First-principles data

DFT-HSE06 run on MgCd2HgS4 (No. 156) finished: calculated band gap = 1.76 eV
DFT-HSE06 run on Ta2Cu (No. 139) finished: volume = 16.1 Å³ per atom
DFT-PBEsol run on YAlGa (No. 187) (remark: doubtful: it relaxed to a cell whose proportions differ from the given one's by over 8%; without LO-TO splitting) finished: highest zone-center phonon frequency = 329 cm⁻¹
v2-sregTM run on MnInAl (P42/mmc) (remark: not the ground state) finished: density of states within about 0.2 eV of the Fermi level = 0.436 states/eV per atom, spin polarisation near the Fermi level = 1.12 %, largest spin moment on one atom = 2.151 μB
AM05 run on ScCu2In (No. 225), on the lattice of GdCu2In finished: density of states within about 0.2 eV of the Fermi level = 0.415 states/eV per atom, mean Fermi velocity = 5.765 10⁵ m/s
DFT-PBEsol run on LiMg (P-6m2) (remark: doubtful) finished: mean Fermi velocity = 8.326 10⁵ m/s
HSE12 run on B4P2AsSb (No. 38), at 5 GPa finished: calculated band gap = 1.47 eV
DFT-PBEsol run on RuCu (No. 141) finished: lowest optical phonon at the zone centre (negative if imaginary) = 176.8 cm⁻¹, resistivity from phonons at 300 K (in the basal plane) = 20.02 μΩ cm, resistivity from phonons at 300 K (along c) = 31.06 μΩ cm, electron-phonon coupling constant λ = 0.575, electrons' mean free path at 300 K = 3.237 nm